DFT results

Compound & Space group & Case & Method & Remark & E$_{vac}$ − E$_F$ [eV] \\
\hline
CoTi & Cmcm & (001)-oriented surface, thickness t = 7.9 Å & GGA-PBEsol & - & 4.40 \\
ScBa$_2$O$_4$ & I4/mmm & (001)-oriented surface, thickness t = 6.6 Å & AM05 & - & 3.45 \\
La2ScZn & P4mm & (110) surface, 10.0 Å film & GGA-PBEsol & - & 3.10 \\
Ga$_4$Ir$_5$Ru & P4/mmm & (110)-oriented surface, thickness t = 8.0 Å & r2SCAN+SOC & - & 4.95 \\
InCo$_2$Nb$_2$ & P4/mbm & (101)-oriented surface, thickness t = 4.2 Å & BLYP & - & 3.05 \\
Al$_4$Pt$_4$Ba & - & slab cut parallel to the (101) plane, ~8 Å thick, indexed on the ordered crystal's axes, outermost Al replaced by Ga & r²SCAN & - & 4.29 \\
Zn$_2$Co$_3$Nb$_2$ & R-3m & (0001)-oriented surface, thickness t = 12.6 Å & r²SCAN & - & 4.67 \\
Ag7Cu3 & P4mm & (110) surface, 4.0 Å film & r2SCAN+SOC & - & 4.32 \\
Ni$_2$PtMo & I4/mmm & (100)-oriented surface, thickness t = 3.7 Å & GGA-PBEsol & - & 5.10 \\
SrRh2Zn & - & (11-20) film, about 11 Å thick (on the ordered crystal's own axes), with Co for the outermost Rh & r²SCAN & - & 3.59 \\
Mo$_4$VTa$_5$ & P4/mmm & (101)-oriented surface, thickness t = 9.4 Å & r2SCAN+SOC & - & 3.82 \\
Pd$_2$Ta & - & slab cut parallel to the (001) plane, thickness ≈ 12 Å, Ni substituted for the outermost Pd & HSE & - & 5.47 \\
InMgBa$_4$ & P4/mmm & (110)-oriented surface, thickness t = 6.0 Å & GGA-PBEsol & - & 2.47 \\
Ni$_7$Ti$_5$ & P-3m1 & (10-10)-oriented surface, thickness t = 4.1 Å & r²SCAN & - & 4.12 \\
Sr3YZn4 & P4/mmm & (110) surface, 13.2 Å film & r2SCAN+D3(BJ)-ATM & - & 2.96 \\
RuNiLaGe$_2$ & I-4m2 & (100)-oriented surface, thickness t = 8.1 Å & SOGGA & doubtful: the cells may differ in a second way, such as a distortion that only some of them made, so their differences needn't come from the stated change & 3.97 \\